Computed values

compound, symmetry, functional, Drude plasma frequency [eV], root mean square (RMS) electron velocity on the Fermi surface [×10⁵ m/s], ρ0λ product [×10⁻¹⁶ Ω m²], smallest principal plasma frequency [eV], "ωp,max [eV]", ρλ product along the best axis [×10⁻¹⁶ Ω m²]
Ge1 In1 Sn2 Te4, "P2/m, #10", r²SCAN+rVV10, 3.42, 5.97, 27.0, 3.32, 3.52, 26.0